{"formula": "H-covered Si(110) surface, apart from the reacting sites", "case": "reaction SiHCl3(g) → SiCl3* + H* (dissociative adsorption) at two top atoms that face each other across a trough (bare Si and bare Si), 1.25 nm² supercell", "xc": "r2SCAN+rVV10", "Si-Si bond length of the newly formed bond in the product [Å]": 2.36, "H-Si bond length of the newly formed bond in the product [Å]": 1.49}